## amorphous SiO₂ with a surface OH density of 4.1 nm⁻², reaction O-Si(NCO)3* + H2O → O-Si(NCO)2(OH)* + HNCO (co-reactant's ligand exchange; following O-H* + Si(NCO)4 → O-Si(NCO)3* + HNCO; the grafted Si is bonded to one O of the surface), cell area 1.45 nm²
rev-vdW-DF2//r2SCAN+rVV10 results
remark: r2SCAN+rVV10 missed its lab check on barriers; a higher saddle may lie on the way; one patch of a glass that a learned potential made
ΔE‡ relative to the adsorbed reactants: 0.76 eV
TS energy relative to isolated reactants: 0.25 eV
reverse activation energy relative to the adsorbed products: 1.18 eV